Computed values

When a free-standing 2D crystal of GaSe (gallium monoselenide) is calculated with HSE06+D3, the unit cell dimension a is 3.772 angstrom, the mean nearest-neighbour (NN) spacing is 2.454 angstrom and the out-of-plane distance between the outermost atoms is 4.746 angstrom.

We ran r²SCAN on AuAg (R-3m) and found that its average volume per atom is 17.4 Å^3/atom.

When a sheet of Sc2Se3 (two layers, parallel, Se over Se) is calculated with r²SCAN, the ionization potential is 6.66 eV.

When LaCuHg2 (Cmcm) is calculated with PET-MAD-S 1.6 (machine-learned potential), the Voigt–Reuss–Hill shear modulus is 12.90 GPa, the Hill-averaged Young's modulus is 36.28 GPa, the maximum zone-centre vibrational frequency of the computational cell is 131.1 cm^-1, the Hill-averaged Poisson ratio is 0.407, the vL (polycrystal) is 2.770 km s⁻¹ and the isotropic aggregate VS is 1.099 km s⁻¹.